Simulation summary

crystal	symmetry	system	theory	DOS near E$_F$ (about ±0.4 eV) [states/eV per atom]
SSc$_2$	P6$_3$mc, hexagonal	neutral nitrogen interstitial, 24-atom cell	r2SCAN meta-GGA	0.744